Calculated properties

| crystal | space group | method | elastic stiffness C11 [GPa] | elastic stiffness C12 [GPa] | elastic stiffness C13 [GPa] | elastic stiffness C22 [GPa] | elastic stiffness C23 [GPa] | elastic stiffness C33 [GPa] |
|---|---|---|---|---|---|---|---|---|
| KAg(NO₃)₂ | P2₁/c, #14 | r2SCAN meta-GGA | 43.5 | 23.3 | 22.6 | 49.3 | 17.7 | 33.1 |